Computed values

Crystal & Symmetry & Method & Density ρ [g/cm^3] & Formation energy ΔE$_{cp}$ relative to the most competing phases [meV/atom] & Atomization energy per atom [eV atom⁻¹] \\
\hline
cubic Cu$_3$TaTe$_4$ & P$\bar{4}$3m & r2SCAN+rVV10 & 7.13 & -70 & 4.14 \\